DFT results

harmonic transition-state theory on r2SCAN+rVV10//rev-vdW-DF2 gives the reaction Rh(acac)(cod)* → Rh(CH3C(O)CHC(CH2)O)(cod)* + H* on Rh(111) precovered with 5.1 O per nm² (1.57 nm² cell, acac: acetylacetonate, cod: 1,5-cyclooctadiene) (remark: the same calculation in rev-vdW-DF2 missed its lab check on clean surfaces' barriers; any barrier to entering the layer is left out; the slab's lower magnetic state isn't used; may be too fast, as any rise to the separated fragments isn't counted) a log10 of the reaction probability per collision from the gas (300 °C, if the layer doesn't block it) of 0.0.

harmonic transition-state theory on optB88-vdW//rev-vdW-DF2 gives the reaction CH3CH(CH3)OH* → CH3CH(CH2)OH* + H* on Ir(111) precovered with 2.5 Me-amd per nm² (1.61 nm² cell, Me-amd: N,N'-dimethylacetamidinate) (remark: the same calculation in rev-vdW-DF2 missed its lab check on clean surfaces' barriers; any barrier to entering the layer is left out; may be too fast, as any rise to the separated fragments isn't counted) a log10 of the reaction probability per collision from the gas (300 °C, if the layer doesn't block it) of -5.5.

harmonic transition-state theory on rev-vdW-DF2 predicts that the formation of NH$_{2}$* and H* from NH$_{3}$* on the Mo(321) slab with Cp preadsorbed at a surface density of 2.4 nm⁻² (supercell area of 1.67 nm²) (remark: this method missed its lab check on clean surfaces' barriers; the layer has a lower arrangement that the search missed; any barrier to entering the layer is left out) has a log10 of the reaction probability per collision from the gas (300 °C, if the layer doesn't block it) of -2.3.

harmonic transition-state theory on optB88-vdW//rev-vdW-DF2 predicts that the reaction TiF4* → TiF3* + F* on Al-terminated γ-TiAl(110) precovered with 8.8 CH3 per nm² (supercell area of 1.37 nm²) (remark: the same calculation in rev-vdW-DF2 missed its lab check on clean surfaces' barriers; the layer has a lower arrangement that the search missed; the barrier may be too high, as the path starts above the reactants' lowest state; the surface itself rearranges; the layer rearranges into a higher form than its reference, and a lower one may exist; the search may have missed a lower arrangement of the layer; may include a further rebuilding of the surface; the layer is metastable; any barrier to entering the layer is left out; may be too fast, as any rise to the separated fragments isn't counted) has a log10 of the reaction probability per collision from the gas (300 °C, if the layer doesn't block it) of -2.6.

harmonic transition-state theory on RPBE//rev-vdW-DF2 gives the reaction SiHCl3* → SiHCl2* + Cl* on Si-terminated tetragonal WSi2(112) precovered with 9.6 CO per nm² (1.24 nm² cell) (remark: the layer has a lower arrangement that the search missed; the surface itself rearranges; counts from the reactant's rearranged layer; the top may be too high, as its layer is in a higher form than the reactant's; the search may have missed a lower arrangement of the layer; may include a further rebuilding of the surface; the layer is metastable) a log10 of the reaction probability per collision from the gas (300 °C, if the layer doesn't block it) of -25.5.

harmonic transition-state theory on optB88-vdW//rev-vdW-DF2 predicts that CH$_{3}$CH$_{2}$OH* → CH$_{3}$CH$_{2}$O* + H* on Ru(0001) at an hfac precoverage of 1.3 nm⁻² (1.59 nm² cell, hfac: hexafluoroacetylacetonate) (remark: the same calculation in rev-vdW-DF2 missed its lab check on clean surfaces' barriers; the barrier may be too high, as the path starts above the reactants' lowest state; any barrier to entering the layer is left out) has a log10 of the reaction probability per collision from the gas (300 °C, if the layer doesn't block it) of -0.7.

harmonic transition-state theory on RPBE//rev-vdW-DF2 predicts that the reaction NiCp(NO)* → Ni(Cp)* + NO* on Ni-terminated δ-Ni2Si(100) (axes b < a < c) precovered with 3.8 Cl per nm² (supercell area of 1.05 nm²) (remark: the layer rearranges into a higher form than its reference, and a lower one may exist; may be too fast, as any rise to the separated fragments isn't counted) has a log10 of the reaction probability per collision from the gas (300 °C, if the layer doesn't block it) of -3.8.

harmonic transition-state theory on RPBE//rev-vdW-DF2 gives the reaction Ni(CH2CHCH2)(Cp)* → Ni(cyclo[CCHCHCHCH])(CH2CHCH2)* + H* on Ni/Si-terminated NiSi(111) precovered with 7.8 Ni per nm² (1.16 nm² cell) (remark: may be too fast, as any rise to the separated fragments isn't counted) a log10 of the reaction probability per collision from the gas (300 °C) of 0.0.